According to AM05, Mg2HfGeO6 (space group R3) has an electron effective mass m* of 0.47 m₀.